## SrGaN (P4/nmm), (100) surface, 13.2 Å film
vdW-DF2 results
remark: doubtful: it includes the strain energy of another functional's geometry
surface energy γ: 0.85 J/m²